compound & space group & system & functional & remark & result \\
\hline
NiSi2 & Fm-3m & F migration by the interstitial mechanism, path: the lowest for long-range travel & PBEsol & not checked against measurements & E_m(ΔV/V_0 = -1.5%, hydrostatic strain) 1.307 eV; E_m(ΔV/V_0 = +1.5%, hydrostatic strain) 1.080 eV; migration energy at -1% strain under uniaxial stress along [100], most favorable orientation 1.168 eV; migration energy at +1% strain under uniaxial stress along [100], most favorable orientation 1.161 eV \\
amorphous InGaZnO4 cooled from the melt at 3 K/ps & - & O atom (bonded to 1 In and 2 Zn; 3.18 Å from the defect) at interstitial H (charge -1; as H on metal; nearest metals Zn at 1.7 Å, Ga at 1.8 Å, Ga at 3.0 Å, Zn at 3.3 Å and Ga at 3.3 Å) & HSE06 on r2SCAN geometries & such values missed their lab check; a learned potential made the glass; usually not the lowest form at this charge; includes a lasting rearrangement of the glass & electric quadrupole coupling constant C_Q of the O-17 nucleus 4.09 MHz \\
gas-phase dissociative electron attachment e⁻ + AlMe(OMe)2 → Al(OMe)2⁻ + CH3 & - & - & ωB97M-V//ωB97X-D3(BJ) & not checked against measurements & 0 K thermochemical limit for the reaction 2.13 eV \\
initially bare monoclinic HfO2(-111), after adsorbing 6.9 HCl per nm² & - & removal of one surface atom as HfCl4(g), 1.31 nm² cell & HSE06//r2SCAN+rVV10 & not checked against measurements; a rebuilt layer, which a real surface needn't reach; an upper bound & removal energy at the easiest site found, with any ligands taken from the surface 3.12 eV \\
β-silicon carbide & - & Pt_{C} center, with 1 × 10²⁰ cm⁻³ of charge-neutral defects & PBEsol (partly with r2SCAN force constants) + T-matrix and Boltzmann transport & the same calculation in r2SCAN missed its lab check; from a small supercell, whose images affect the defect strongly & mean defect scattering rate of 2 THz phonons 13 ns⁻¹; mean defect scattering rate of 3 THz phonons 900 ns⁻¹; mean defect scattering rate of 4 THz phonons 90 ns⁻¹; mean defect scattering rate of 6 THz phonons 67 ns⁻¹; mean defect scattering rate of 8 THz phonons 120 ns⁻¹; mean defect scattering rate of 12 THz phonons 140 ns⁻¹ \\
polar orthorhombic (Pca21) ZrO2 with La on 6.25% of the cation sites and Nb on 6.25% of the cation sites & - & stress-free, one quasi-random Zr28La2Nb2O64 cell, uniform polarization reversal with oxygen crossing the cation planes, through Pbcm & HSE06 on r2SCAN+rVV10 geometries & - & calculated VBM–CBM gap (at the transition state) 4.69 eV \\
rutile GeO2 & P42/mnm & S on O's site, neutral, 1e20 defects/cm³ & HSE06 (partly with r2SCAN force constants) + T-matrix and Boltzmann transport & the same calculation in r2SCAN missed its lab check & average mass-only phonon-defect scattering rate at 1.5 THz 0.0075 ns⁻¹; average mass-only phonon-defect scattering rate at 2 THz 0.024 ns⁻¹; average mass-only phonon-defect scattering rate at 3 THz 0.12 ns⁻¹; average mass-only phonon-defect scattering rate at 4 THz 0.38 ns⁻¹; average mass-only phonon-defect scattering rate at 6 THz 6.7 ns⁻¹; average mass-only phonon-defect scattering rate at 8 THz 25 ns⁻¹ \\
reaction ScCl3(g) + SiH3N(CH3)2(g) → Sc(N(CH3)2)Cl2(g) + SiH3Cl(g) (ligand exchange) & - & - & collision-limit rate theory on ωB97M-V//ωB97X-D3(BJ) & not checked against measurements; no saddle was found, and the real rate may be far lower; the pair may be trapped as a complex & log₁₀ of the upper-bound fraction of reactive collisions at 100 °C (infinite-pressure limit) -5.9; log₁₀ of the upper-bound fraction of reactive collisions at 200 °C (infinite-pressure limit) -4.8; log₁₀ of the upper-bound fraction of reactive collisions at 300 °C (infinite-pressure limit) -4.0; log₁₀ of the upper-bound fraction of reactive collisions at 400 °C (infinite-pressure limit) -3.5 \\
gaseous GeCp(OH) & - & name: (cyclopentadienyl)(hydroxo)germanium & binary-encounter-Bethe (BEB) theory on Hartree-Fock orbitals with an ωB97M-V threshold & not checked against measurements & total electron-impact ionization cross section at 10 eV 0.536 Å²; total electron-impact ionization cross section at 12 eV 1.65 Å²; total electron-impact ionization cross section at 15 eV 3.24 Å²; total electron-impact ionization cross section at 20 eV 6.48 Å²; total electron-impact ionization cross section at 30 eV 11.3 Å²; total electron-impact ionization cross section at 50 eV 15.3 Å² \\
reaction SiOI2(g) + e⁻ → SiI2⁺(g) + O(g) + 2e⁻ & - & - & CCSD(T)//ωB97X-D3(BJ) & not checked against measurements & 0 K thermochemical limit for the reaction 14.18 eV \\
amorphous In-Ga-O with In:Ga = 1:1 & - & O atom (neighbours Ga at 1.85 Å (which has 6 O), Ga at 1.96 Å (5 O), In at 2.01 Å (5 O); 2.88 Å from the defect) at an O vacancy holding one H (charge -1; as H on metal; the missing O was bonded to 1 In and 2 Ga; nearest metals Ga at 1.9 Å, Ga at 2.1 Å, In at 2.2 Å, In at 3.5 Å and Ga at 3.7 Å) & HSE06 ΔSCF on r2SCAN geometries & not checked against measurements; a learned potential made the glass; metals trap two of the electrons, and in HSE06 such forms are almost never as stable as charge +1; without the cell's charged background, about 0.2 eV higher per unit of positive charge & oxygen 1s core-level binding energy minus its mean value in the film without defects -0.38 eV \\
gas-phase ion-pair formation e⁻ + SnCl4(PMe3) → SnCl4⁻ + PMe3⁺ + e⁻ & - & - & B2GP-PLYP-D3(BJ)//ωB97X-D3(BJ) & not checked against measurements & 0 K thermochemical limit for the reaction 6.23 eV \\
gas-phase dissociative electron attachment e⁻ + Nb(NtBu)Cl → NbCl + NtBu⁻ & - & - & r2SCAN-D4//ωB97X-D3(BJ) & not checked against measurements & 0 K thermochemical limit for the reaction 5.02 eV \\
transition state of the gas-phase reaction Si(CH3)3(N(CH3)2) + Si(NH2)(OSiH3)3 → Si(CH3)3(NHSi(OSiH3)3) + HN(CH3)2 & - & singlet path; second reactant: a molecular model of an amino group on oxide; surface modeled: silicon oxynitride & ωB97X-D3(BJ) & - & imaginary frequency ν‡ (absolute value) 136 cm⁻¹; Hirshfeld group charge Q of the atoms originating from the first reactant 0.34 e \\
O-deficient, Mg-doped monoclinic HfO2 (P21/c), 3.12% of cation sites holding Mg and 1.56% of O sites empty for charge neutrality & - & in-plane lattice fixed to the polar phase's (001) plane at -1% biaxial strain, most stable orientation of this phase, one Hf31MgO63 special quasirandom structure & LDA & not checked against measurements & average clamped static dielectric constant 16.7; clamped static out-of-plane κ for the long axis along the film normal and the 2-fold axis in the film plane 14.2; tr(ε_∞)/3 4.94; minimum principal value of the static relative permittivity tensor at fixed strain 13.9; middle principal static relative permittivity at fixed strain 17.6; highest principal component of the static clamped-strain permittivity 18.5 \\
amorphous SiO2 with 4.1 OH per nm² & - & reaction O-[C3H9Si]* + RuCpEt(CO)2 → O-Ru(C5H5)(CO)2* + [C3H9Si]Et (RuCpEt(CO)2 = dicarbonyl(cyclopentadienyl)(ethyl)ruthenium) at a full inhibitor layer of (dimethylamino)trimethylsilane (bound by SiMe3(NMe2) + H* → SiC3H9* + C2H7N; 2.8 per nm²), 1.45 nm² cell, gas at 10 Pa & transition-state theory on r2SCAN+rVV10 & not checked against measurements; from a constrained structure, not a true saddle; one patch of a glass that a learned potential made; the final products' energy is unknown; the slab has a lower form; with estimated vibrations & log10 of the site-normalised net rate (s⁻¹) at 150 °C, parallel reactions not considered -40.7; log10 of the site-normalised net rate (s⁻¹) at 250 °C, parallel reactions not considered -33.2; log10 of the site-normalised net rate (s⁻¹) at 350 °C, parallel reactions not considered -28.0 \\
the aqueous cleavage of the Si-O bond of Si(OH)3-OGe(OH)3 (a cluster model of SiGe's oxide) by HF with H3O⁺ & - & 3 further explicit waters, etchant at 1 mol/L, its parts already together, associative path & ωB97M-V/SMD//B3LYP-D4 & this method missed its lab check & electronic energy of the entrance-channel complex relative to the separated-reactant asymptote -61.6 kJ/mol; electronic energy of TS1 (Si–F bond formation and H transfer) relative to the separated reactants -30.8 kJ/mol; electronic energy change from the separated reactants to the first intermediate (adduct) -54.1 kJ/mol; E_el(TS2, H transfer) − E_el(separated reactants) -55.1 kJ/mol; electronic energy change on forming the second intermediate (an adduct) from the isolated reactants -67.1 kJ/mol; E_elec(TS3, Si–O cleavage) − ΣE_elec(isolated reactants) -55.0 kJ/mol \\
amorphous Si3N4 with 4.3×10¹⁴ cm⁻² NH2 and 4.3×10¹⁴ cm⁻² NH & - & methoxo(methyl)bis(methylcyclopentadienyl)hafnium adsorbed, 1.16 nm² of surface per supercell & transition-state theory on HSE06-D3(BJ)//r2SCAN+rVV10 & not checked against measurements; one patch of a glass that a learned potential made; the slab has a lower form & Arrhenius desorption activation energy of the intact molecule at 250 °C 1.09 eV; lg(k_des/s⁻¹), molecular desorption, T = 150 °C 6.7; lg(k_des/s⁻¹), molecular desorption, T = 250 °C 9.2; lg(k_des/s⁻¹), molecular desorption, T = 350 °C 10.9; lg(k_des/s⁻¹), molecular desorption, T = 450 °C 12.0 \\
elementary step *RuO(Me-amd) → *RuO + *Me-amd on Ru(10-11) & - & Me-amd: N,N'-dimethylacetamidinate & optB88-vdW//rev-vdW-DF2 & the same calculation in rev-vdW-DF2 missed its lab check & E_a from the adsorbed reactant 0.47 eV \\
aluminum (Al) & Fm-3m & complex of off-centre F_Al with one H interstitial, periodic simulation cell of 108 sites & RPBE on rescaled r2SCAN geometries & not checked against measurements; takes r2SCAN's k-mesh correction, which is too large for this functional; may include binding to the vacancy beside F; the interaction reaches far, so further shells and periodic images may matter; only an order of magnitude, with no vibrational entropy & log₁₀ K_eq for the pairing reaction X + Y ⇌ XY at 100 °C (dilute limit, concentrations normalized per host atom) 5.3; log₁₀ K_eq for the pairing reaction X + Y ⇌ XY at 400 °C (dilute limit, concentrations normalized per host atom) 3.1 \\
Si(001)-(2×1) surface terminated with hydrogen except at the reaction site & - & gain peak (mostly the Ge-H stretch of GeH bonded to Ge and two Si) in the infrared difference spectrum (after less before, reacting groups only, field normal to the surface, 20 cm-1 line width) of the step H2O(g) → OH* + H* (at the two atoms of one dimer (bare Ge and bare Ge)), computational cell 2.4 nm² in area & r2SCAN+rVV10 & the product may have lower forms & harm. freq. 2074 cm⁻¹ \\
gas-phase dissociation SnMe3(NCO) → SnMe3 + NCO & - & - & ωB97M-V//ωB97X-D3(BJ) & not checked against measurements & 0 K bond dissociation energy 4.18 eV \\
cleavage of the Ga–P bond by aqueous OH⁻ in the Ga(OH)2(H2O)-PH2 cluster model of GaP & - & 6 further explicit waters, etchant at 1 mol/L, an alternative to the lowest path found, hydrolysis & LC-ωPBE-D3(BJ)/SMD//B3LYP-D4 & this method missed its lab check; the metal has fewer neighbors than in many solids, so may react far more easily than its film; the metal may hold too few waters; ωB97M-V's barriers on metals are below measured ones & maximum Gibbs energy rise from the reactants or any minimum to a later transition state at 25 °C 85.5 kJ/mol \\
vacancy-compensated Ca-doped Pca2₁ Hf0.5Zr0.5O2, Ca on 6.25% of cation sites and vacancies on 3.12% of O sites & - & (111) growth plane, +2% biaxial strain, disorder represented by a single quasi-random Hf15Zr15Ca2O62 supercell & r2SCAN+rVV10 & not checked against measurements & lattice parameter a 5.288 angstrom; lattice parameter b 5.089 angstrom; c-axis lattice constant 5.134 angstrom \\